With PBEsol on r2SCAN geometries, we obtain for substitutional rhodium on an tungsten site in a-W₃₆Si₁₄N₅₀ (mean value over the sites sampled) (remark: not checked against measurements; a learned potential made the glass; other atoms move most in some hops; the glass settled further at some sites; sites were chosen for an easy hop of the host's atom) an Em into a neighbouring V_W of 1.18 eV.
With r²SCAN, we obtain for Rh on W's site in amorphous W50Si20N30 (mean over sites) (remark: not checked against measurements; a learned potential made the glass; other atoms move most in some hops; some hops don't start from their lowest state; sites were chosen for an easy hop of the host's atom) an Em into a neighbouring V_W of 0.69 eV.
With r²SCAN, we obtain for substitutional aluminum on an tungsten site in a-Ru₄₆W₂₈N₂₆ (mean value over the sites sampled) (remark: not checked against measurements; a learned potential made the glass; some hops end in hardly any well; only 1 site gave a value; sites were chosen for an easy hop of the host's atom) an Em into a neighbouring V_W of 0.31 eV and a relative activation energy for vacancy hopping vs W (barrier difference less binding) of -1.12 eV.
Calculations on substitutional rhodium on an tungsten site in a-WN (mean value over the sites sampled) with PBEsol on r2SCAN geometries (remark: not checked against measurements; a learned potential made the glass; some hops end in hardly any well; sites were chosen for an easy hop of the host's atom) yield an Em into a neighbouring V_W of 0.80 eV.
Calculations on substitutional silicon on an tungsten site in a-W₃₆Si₁₄N₅₀ (mean value over the sites sampled) with PBEsol on r2SCAN geometries (remark: not checked against measurements; a learned potential made the glass; some hops end in hardly any well; the glass settled further at some sites; sites were chosen for an easy hop of the host's atom) yield an Em into a neighbouring V_W of 0.98 eV.
With PBEsol on r2SCAN geometries, we obtain for Si on W's site in amorphous WSi2 (mean over sites) (remark: not checked against measurements; a learned potential made the glass; the glass settled further at some sites; sites were chosen for an easy hop of the host's atom) an Em into a neighbouring V_W of 0.95 eV.
With PBEsol on r2SCAN geometries, we obtain for substitutional silver on an tungsten site in a-W₃₆Si₁₄N₅₀ (mean value over the sites sampled) (remark: not checked against measurements; a learned potential made the glass; some hops end in hardly any well; the glass settled further at some sites; sites were chosen for an easy hop of the host's atom) an Em into a neighbouring V_W of 0.48 eV.
With RPBE on r2SCAN geometries, we obtain for Pd on W's site in amorphous WN (mean over sites) (remark: not checked against measurements; a learned potential made the glass; some hops don't start from their lowest state; sites were chosen for an easy hop of the host's atom) an Em into a neighbouring V_W of 0.11 eV.